Simulation summary

r2SCAN+rVV10 run on Cl1 F1 Sn1 [Pnma, No. 62] finished: inter-chain binding energy per unit length = 250 meV/Å
r2SCAN+rVV10 run on SnI2 [Pnma] finished: inter-chain binding energy per unit length = 220 meV/Å
r2SCAN+U+rVV10 run on Cr(OH)2F·H2O [P21, No. 4] finished: inter-chain binding energy per unit length = 321 meV/Å, E_bind of chains excluding the dispersion term E_disp = 231 meV/Å
r2SCAN+rVV10 run on S3 Sn1 Ti1 [Pnma, No. 62] finished: inter-chain binding energy per unit length = 437 meV/Å, E_bind of chains excluding the dispersion term E_disp = 207 meV/Å
r2SCAN+rVV10 run on α-BeCl2 [Ibam] finished: inter-chain binding energy per unit length = 85 meV/Å, E_bind of chains excluding the dispersion term E_disp = 21 meV/Å
r2SCAN+rVV10 run on In1 S3 Sb1 [Pnma, No. 62] finished: inter-chain binding energy per unit length = 490 meV/Å, E_bind of chains excluding the dispersion term E_disp = 272 meV/Å
optB86b-vdW run on Pd1 S5 Si2 [Amm2, No. 38] finished: inter-chain binding energy per unit length = 236 meV/Å
r2SCAN+rVV10 run on demicheleite-(Cl) (BiSCl) [Pnma, No. 62] finished: inter-chain binding energy per unit length = 330 meV/Å